Simulation summary

We ran TPSSh on NaCdGaTe₃ (Cm, no. 8) and found that its calculated minimum direct band gap is 1.277 eV.
When ordered Ba₀.₅Ca₀.₅NbB₄ (Immm, no. 71) is calculated with LDA, the average DOS within approximately ±0.4 eV of the Fermi level is 0.273 states/eV per atom.
When LaYRu2Co2B4 (C222) (-0.75% uniaxial strain along [100]) is calculated with PBEsol, the average DOS within approximately ±0.2 eV of the Fermi level is 0.320 states/eV per atom, the total energy per atom referenced to zero strain is 0.826 meV/atom and the uniaxial stress (tension positive) is -2.321 GPa.
We ran r2SCAN on Nb₃Fe (Fm3̄m, no. 225) (on the lattice of Nb3Ru) and found that its lowest zone-centre optic mode frequency (negative when imaginary) is 187.0 cm^-1.
We ran optB88-vdW on CsAgC2 (P4/mmm) and found that its V/N is 30 Å³/atom.
We ran AM05 on ordered Sr₀.₈Ca₀.₂S (I4/mmm, no. 139) and found that its formation enthalpy is -2.1 eV per atom.
We ran PBEsol on Mo2WRu3Ni6 (C2/m) (-2.4% biaxial strain in the (001) plane) and found that its lowest zone-centre optic mode frequency (negative when imaginary) is 92.00 cm^-1.
When magnesium telluride (MgTe) (P3̄m1, no. 164) is calculated with LDA, the calculated E_g is 1.6 eV. Experimentally, MgTe (zincblende, F-43m) has a band gap of 3.4 eV (direct, low temperature).